First-principles data

At the LAK level, NbVP [No. 62] (r²SCAN meta-GGA geometry, axes labelled c, a, b from longest to shortest) shows a ballistic conductance per area (across the (001) plane) of 0.574 ×10¹⁵ S/m², a ballistic conductance per area (across the (100) plane) of 0.721 ×10¹⁵ S/m², a ballistic conductance per area (across the (010) plane) of 0.629 ×10¹⁵ S/m², a ballistic conductance per area (across the (110) plane) of 0.652 ×10¹⁵ S/m², a ballistic conductance per area (across the (101) plane) of 0.664 ×10¹⁵ S/m² and a ballistic conductance per area (across the (011) plane) of 0.621 ×10¹⁵ S/m². At the DFT-PBEsol level, hcp Zn [No. 194] (r2SCAN-relaxed structure) shows a ballistic conductance per area (across the (0001) plane) of 0.852 ×10¹⁵ S/m², a ballistic conductance per area (across the (10-10) plane) of 0.735 ×10¹⁵ S/m², a ballistic conductance per area (across the (11-20) plane) of 0.787 ×10¹⁵ S/m² and a ballistic conductance per area (across the (10-11) plane) of 0.792 ×10¹⁵ S/m². At the hybrid DFT (HSE06) level, hcp Hf [P63/mmc] (r2SCAN structure) shows a ballistic conductance per area (across the (0001) plane) of 0.523 ×10¹⁵ S/m², a ballistic conductance per area (across the (10-10) plane) of 0.490 ×10¹⁵ S/m², a ballistic conductance per area (across the (11-20) plane) of 0.497 ×10¹⁵ S/m² and a ballistic conductance per area (across the (10-11) plane) of 0.496 ×10¹⁵ S/m². At the DFT-PBEsol level, Ni8Bi8SI [P4] (r2SCAN structure) shows a ballistic conductance per area (across the (001) plane) of 0.434 ×10¹⁵ S/m², a ballistic conductance per area (across the (100) plane) of 0.145 ×10¹⁵ S/m², a ballistic conductance per area (across the (110) plane) of 0.153 ×10¹⁵ S/m², a ballistic conductance per area (across the (101) plane) of 0.405 ×10¹⁵ S/m² and a ballistic conductance per area (across the (111) plane) of 0.382 ×10¹⁵ S/m². According to hybrid DFT (HSE06), BaNiSn$_3$ [No. 107] (r2SCAN-relaxed structure) has a ballistic conductance per area (across the (001) plane) of 0.291 ×10¹⁵ S/m², a ballistic conductance per area (across the (100) plane) of 0.409 ×10¹⁵ S/m², a ballistic conductance per area (across the (110) plane) of 0.403 ×10¹⁵ S/m², a ballistic conductance per area (across the (101) plane) of 0.404 ×10¹⁵ S/m² and a ballistic conductance per area (across the (111) plane) of 0.402 ×10¹⁵ S/m². According to DFT (r2SCAN), PtTe [R-3m] (r2SCAN structure) (remark: without dispersion, so weakly bound layers or chains may lie too far apart) has a ballistic conductance per area (across the (0001) plane) of 0.496 ×10¹⁵ S/m², a ballistic conductance per area (across the (10-10) plane) of 0.677 ×10¹⁵ S/m², a ballistic conductance per area (across the (11-20) plane) of 0.679 ×10¹⁵ S/m² and a ballistic conductance per area (across the (10-11) plane) of 0.674 ×10¹⁵ S/m². At the DFT-PBEsol level, ZrNiP$_2$ [No. 129] (r2SCAN-relaxed structure) shows a ballistic conductance per area (across the (001) plane) of 0.206 ×10¹⁵ S/m², a ballistic conductance per area (across the (100) plane) of 0.455 ×10¹⁵ S/m², a ballistic conductance per area (across the (110) plane) of 0.427 ×10¹⁵ S/m², a ballistic conductance per area (across the (101) plane) of 0.430 ×10¹⁵ S/m² and a ballistic conductance per area (across the (111) plane) of 0.415 ×10¹⁵ S/m². At the LAK level, Heusler Au$_2$ZrIn [No. 225] (r2SCAN-relaxed structure) shows a ballistic conductance per area (across the (001) plane) of 0.491 ×10¹⁵ S/m², a ballistic conductance per area (across the (110) plane) of 0.508 ×10¹⁵ S/m² and a ballistic conductance per area (across the (111) plane) of 0.542 ×10¹⁵ S/m². According to hybrid DFT (HSE06), YAu2 [I4/mmm] (r2SCAN structure) has a ballistic conductance per area (across the (001) plane) of 0.454 ×10¹⁵ S/m², a ballistic conductance per area (across the (100) plane) of 0.422 ×10¹⁵ S/m², a ballistic conductance per area (across the (110) plane) of 0.441 ×10¹⁵ S/m², a ballistic conductance per area (across the (101) plane) of 0.440 ×10¹⁵ S/m² and a ballistic conductance per area (across the (111) plane) of 0.445 ×10¹⁵ S/m². According to r2SCAN+SOC, SrNi$_2$Ge [No. 194] (remark: not checked against measurements) has a ballistic conductance per area (across the (0001) plane) of 0.191 ×10¹⁵ S/m², a ballistic conductance per area (across the (10-10) plane) of 0.862 ×10¹⁵ S/m², a ballistic conductance per area (across the (11-20) plane) of 0.849 ×10¹⁵ S/m², a ballistic conductance per area (across the (10-11) plane) of 0.819 ×10¹⁵ S/m² and a ballistic conductance per area (mean over all planes) of 0.686 ×10¹⁵ S/m². According to hybrid DFT (HSE06), W$_2$N [No. 141] (r2SCAN-relaxed structure) (remark: the lattice has imaginary phonons at 295 K in one or more functionals) has a ballistic conductance per area (across the (001) plane) of 0.710 ×10¹⁵ S/m², a ballistic conductance per area (across the (100) plane) of 0.864 ×10¹⁵ S/m², a ballistic conductance per area (across the (110) plane) of 0.859 ×10¹⁵ S/m², a ballistic conductance per area (across the (101) plane) of 0.854 ×10¹⁵ S/m² and a ballistic conductance per area (across the (111) plane) of 0.857 ×10¹⁵ S/m². According to DFT-PBEsol, LiSnS$_2$ [No. 166] (r2SCAN-relaxed structure) (remark: the lattice has imaginary phonons at 295 K in one or more functionals) has a ballistic conductance per area (across the (0001) plane) of 0.356 ×10¹⁵ S/m², a ballistic conductance per area (across the (10-10) plane) of 0.397 ×10¹⁵ S/m², a ballistic conductance per area (across the (11-20) plane) of 0.395 ×10¹⁵ S/m² and a ballistic conductance per area (across the (10-11) plane) of 0.390 ×10¹⁵ S/m². At the hybrid DFT (HSE06) level, YPtAl [No. 62] (r²SCAN meta-GGA geometry, axes labelled c, a, b from longest to shortest) shows a ballistic conductance per area (across the (111) plane) of 0.405 ×10¹⁵ S/m². At the TASK level, RhSi [Pnma] (remark: not checked against measurements) shows a ballistic conductance per area (across the (001) plane) of 0.240 ×10¹⁵ S/m², a ballistic conductance per area (across the (100) plane) of 0.122 ×10¹⁵ S/m², a ballistic conductance per area (across the (010) plane) of 0.408 ×10¹⁵ S/m², a ballistic conductance per area (across the (110) plane) of 0.360 ×10¹⁵ S/m², a ballistic conductance per area (across the (101) plane) of 0.180 ×10¹⁵ S/m² and a ballistic conductance per area (across the (011) plane) of 0.386 ×10¹⁵ S/m². At the DFT-PBEsol level, C14 ReBe$_2$ (r2SCAN-relaxed structure) shows a ballistic conductance per area (across the (0001) plane) of 0.878 ×10¹⁵ S/m², a ballistic conductance per area (across the (10-10) plane) of 0.706 ×10¹⁵ S/m², a ballistic conductance per area (across the (11-20) plane) of 0.706 ×10¹⁵ S/m² and a ballistic conductance per area (across the (10-11) plane) of 0.764 ×10¹⁵ S/m². At the r2SCAN+SOC level, LuRu [Pm-3m] (remark: not checked against measurements) shows a ballistic conductance per area (across the (001) plane) of 0.985 ×10¹⁵ S/m², a ballistic conductance per area (across the (110) plane) of 1.09 ×10¹⁵ S/m², a ballistic conductance per area (across the (111) plane) of 1.11 ×10¹⁵ S/m² and a ballistic conductance per area (mean over all planes) of 1.07 ×10¹⁵ S/m². According to LAK, CaRh$_2$B$_2$ [No. 70] (r2SCAN-optimized geometry with lattice parameters a < b < c) has a ballistic conductance per area (across the (111) plane) of 0.191 ×10¹⁵ S/m². At the hybrid DFT (HSE06) level, RbAu$_5$ [No. 191] (r2SCAN-relaxed structure) shows a ballistic conductance per area (across the (0001) plane) of 0.442 ×10¹⁵ S/m², a ballistic conductance per area (across the (10-10) plane) of 0.344 ×10¹⁵ S/m², a ballistic conductance per area (across the (11-20) plane) of 0.347 ×10¹⁵ S/m² and a ballistic conductance per area (across the (10-11) plane) of 0.433 ×10¹⁵ S/m². According to hybrid DFT (HSE06), BaRu$_2$Ge$_2$ [No. 70] (r2SCAN-optimized geometry with lattice parameters a < b < c) has a ballistic conductance per area (across the (001) plane) of 0.0449 ×10¹⁵ S/m², a ballistic conductance per area (across the (100) plane) of 0.0842 ×10¹⁵ S/m², a ballistic conductance per area (across the (010) plane) of 0.103 ×10¹⁵ S/m², a ballistic conductance per area (across the (110) plane) of 0.0866 ×10¹⁵ S/m², a ballistic conductance per area (across the (101) plane) of 0.0782 ×10¹⁵ S/m² and a ballistic conductance per area (across the (011) plane) of 0.0867 ×10¹⁵ S/m². At the hybrid DFT (HSE06) level, BaAg$_5$ [No. 191] (remark: not checked against measurements) shows a ballistic conductance per area (across the (0001) plane) of 0.688 ×10¹⁵ S/m², a ballistic conductance per area (across the (10-10) plane) of 0.390 ×10¹⁵ S/m², a ballistic conductance per area (across the (11-20) plane) of 0.412 ×10¹⁵ S/m², a ballistic conductance per area (across the (10-11) plane) of 0.597 ×10¹⁵ S/m² and a ballistic conductance per area (mean over all planes) of 0.516 ×10¹⁵ S/m². According to LAK, LaRh$_3$Si$_2$ [No. 74] (at the r2SCAN equilibrium geometry, lattice constants ordered c < a < b) has a ballistic conductance per area (across the (111) plane) of 0.187 ×10¹⁵ S/m². At the hybrid DFT (HSE06) level, YRh$_3$Si$_2$ [No. 74] (at the r2SCAN equilibrium geometry, lattice constants ordered c < a < b) shows a ballistic conductance per area (across the (111) plane) of 0.176 ×10¹⁵ S/m². At the DFT-PBEsol level, B11 TiAu [No. 129] (r2SCAN-relaxed structure) shows a ballistic conductance per area (across the (001) plane) of 0.346 ×10¹⁵ S/m², a ballistic conductance per area (across the (100) plane) of 0.630 ×10¹⁵ S/m², a ballistic conductance per area (across the (110) plane) of 0.579 ×10¹⁵ S/m², a ballistic conductance per area (across the (101) plane) of 0.575 ×10¹⁵ S/m² and a ballistic conductance per area (across the (111) plane) of 0.558 ×10¹⁵ S/m². According to hybrid DFT (HSE06), Chevrel phase LiMo$_6$Se$_8$ [No. 148] (r2SCAN-relaxed structure) has a ballistic conductance per area (across the (0001) plane) of 0.147 ×10¹⁵ S/m², a ballistic conductance per area (across the (10-10) plane) of 0.176 ×10¹⁵ S/m², a ballistic conductance per area (across the (11-20) plane) of 0.171 ×10¹⁵ S/m² and a ballistic conductance per area (across the (10-11) plane) of 0.154 ×10¹⁵ S/m².